DFT results

At the DFT (r2SCAN) level, an O atom (bonded to 1 In and 2 Ga; 2.99 Å from the defect) at interstitial H (charge -1; as a hydroxyl; nearest metals Ga at 2.5 Å, In at 2.5 Å, In at 2.6 Å, In at 2.7 Å and Zn at 2.8 Å) in amorphous multicomponent oxide with In, Ga and Zn cations in a mole ratio of 1:1:4 (remark: not checked against measurements; a learned potential made the glass; it may ionize in a larger cell; metals trap two of the electrons, and in HSE06 such forms are almost never as stable as charge +1; includes a lasting rearrangement of the glass; without the cell's charged background, about 0.2 eV higher per unit of positive charge; with the core hole its sign may differ) shows an initial-state O 1s binding energy relative to the average for oxygen in the defect-free film of 0.28 eV and an initial-state O 1s core-level shift (CLS) from the same atom's binding energy in the pristine structure of 0.02 eV.
According to r²SCAN+rVV10//rev-vdW-DF2, the reaction SiCl4* → SiCl3* + Cl* on Ir(111) (remark: not checked against measurements) has a reaction energy for separately adsorbed reactants and products of -1.77 eV.